DFT results

Crystal & Symmetry & Functional & Remark & Top optical phonon [cm-1] \\
\hline
monoclinic Lu₂Ga₂P₂SbAs & No. 3 & r²SCAN & without LO-TO splitting & 358 \\